Neutral interstitial N (N<sub>i</sub>) in rhombohedral Hf<sub>2</sub>GeSb (space group R3m) (supercell of 28 atoms) was studied in BEEF-vdW, where its electronic density of states near the Fermi level (within about 0.4 eV) equals 0.461 states/eV per atom.